crystal & system & method & shortest Sc-Mo contact [Å] & net Bader charge of the Sc solute atom [e] & increase in normal expansion over the pure, solute-free grain boundary [Å] \\
\hline
Sc at the Σ3 (111) symmetric tilt boundary about [1$\bar{1}$0] in bcc Mo & substitutional solute on the Mo site, 2.91 atoms nm⁻² & r²SCAN & 2.89 & 1.46 & 0.16 \\